Compound; Case; Theory; Mean Ni-Ta bond length between added atoms and the substrate [Å]; Mean Si-Ta bond length between added atoms and the substrate [Å]
Ta-adsorbed Si-terminated NiSi2(111) surface of the fluorite phase, 1 Ta atom per cell; cleavage plane chosen to leave the surface layer 0.78 Å above the adjacent (Ni) layer, 151 Å² in-plane cell; r2SCAN meta-GGA; 2.75; 2.47